HgAsP in R3m, No. 160 / r2SCAN / ΔHf 0.0 eV atom⁻¹
copper indium telluride in I-42d, No. 122, +5.4% shear deformation between [110] and [001] / r2SCAN / mean nearest-neighbour distance 2.633 Å / shortest center-to-vertex distance in the In coordination polyhedron 2.808 Å / maximum first-shell bond length around indium 2.848 Å
Ta2Mn in P21/m / r2SCAN (remark: without LO-TO splitting) / highest optical phonon frequency at Γ 251 cm⁻¹
PdPtS2 in Pmmm, No. 47 / PBEsol / Hill shear modulus 26.35 GPa / VRH-averaged elastic modulus E 74.02 GPa / Poisson's ratio (Voigt–Reuss–Hill average) 0.405 / aggregate compressional wave velocity VP 4.460 km/s / polycrystalline shear wave velocity 1.785 km/s / Debye temperature derived from elastic moduli 228.2 K
ZrVRu2 in P4/mmm, No. 123 / PBEsol+DMFT / highest long-lived on-site d-electron moment in the paramagnetic (PM) phase 0.729 μB / largest unscreened (instantaneous) d-shell local moment 2.009 μB / mass enhancement m*/m 1.515
Mg4RhCu in I422 / HSE06 / elastic constant C33 119.4 GPa / elastic constant C44 37.11 GPa / Poisson's ratio (Voigt–Reuss–Hill average) 0.258 / aggregate compressional wave velocity VP 5.276 km/s / polycrystalline shear wave velocity 3.012 km/s / Debye temperature derived from elastic moduli 379.1 K
WAl5 in R32, No. 155 / HSE06 / theoretical energy gap 0.0 eV
MnFeZn4 in P4/mmm, No. 123, uniaxial strain ε = -0.8% along [100] / PBEsol / volume 13 A^3/atom